- gaseous La(OMe)3, name: trimethoxolanthanum: binary-encounter-Bethe (BEB) theory on Hartree-Fock orbitals with an ωB97M-V threshold (remark: not checked against measurements; Hartree-Fock's electronic state may differ from DFT's) 70 eV total electron ionisation (EI) cross-section 18.3 Å², 100 eV total electron ionisation (EI) cross-section 18.2 Å², 200 eV total electron ionisation (EI) cross-section 15.0 Å², 500 eV total electron ionisation (EI) cross-section 9.00 Å², 1000 eV total electron ionisation (EI) cross-section 5.51 Å²